Calculations on tetragonal Sr2Gd2Ge2O (I4/mmm) with r²SCAN yield an imaginary dielectric function ε_2 (interband only) at 0.5 eV of 6.8, an imaginary dielectric function ε_2 (interband only) at 0.75 eV of 4.6, an imaginary dielectric function ε_2 (interband only) at 1 eV of 8.4, an imaginary dielectric function ε_2 (interband only) at 1.25 eV of 11, an imaginary dielectric function ε_2 (interband only) at 1.5 eV of 13 and an imaginary dielectric function ε_2 (interband only) at 2 eV of 11.

With HSE06, we obtain for monoclinic Li6Nd(BO3)3 (P2_1/c) (remark: 4f levels left out) a computed VBM–CBM gap of 6.34 eV.

Calculations on La2MnIr4P3 (P-4m2) with r²SCAN yield an ω_p of 1.58 eV, a root-mean-square Fermi velocity of 1.84 ×10⁵ m/s, a ρ_0 × λ of 40.7 ×10⁻¹⁶ Ω m², a smallest intraband plasma frequency of 1.54 eV, a maximum plasma frequency of 1.60 eV and a ρ × λ (best axis) of 40.6 ×10⁻¹⁶ Ω m².

Calculations on tetragonal Hf2FePd (P4/mmm) with r²SCAN yield a color coordinate L* of 74, a CIELAB a* of 1, a yellowness (b*) of -1 and a CIE 1976 a,b chroma of 1.